Simulation summary

Compound; Case; Method; Remark; C_Q(¹⁷O) [MHz]; Electric field gradient asymmetry parameter
amorphous InGaZnO4 of low density (5.24 g/cm³); "O atom (bonded to 1 In, 2 Ga and 1 Zn; 3.44 Å from the defect) at an O vacancy (charge 0; the missing O was bonded to 2 In and 1 Zn; nearest metals In at 1.6 Å, In at 1.7 Å, Zn at 2.2 Å, Ga at 3.2 Å and Zn at 3.3 Å)"; r2SCAN meta-GGA; "such values missed their lab check; a learned potential made the glass"; 4.00; 0.47